| formula | space group | system | functional | E_g (r2SCAN+U, 4f electrons included) [eV] |
|---|---|---|---|---|
| Ba2EuSbO6 | Fm-3m | U: 5, valence: 3 | r2SCAN+U, with Eu³⁺ and U = 5 eV | 2.46 |
| SrEuTi2O6 | Cmmm | - | r2SCAN+U, with Eu²⁺ and U = 5 eV | 0.50 |
| Eu3(AsO4)2 | R-3m | - | r2SCAN+U, with Eu²⁺ and U = 5 eV | 2.09 |
| Eu2HfO4 | I4/mmm | - | r2SCAN+U, with Eu²⁺ and U = 5 eV | 2.21 |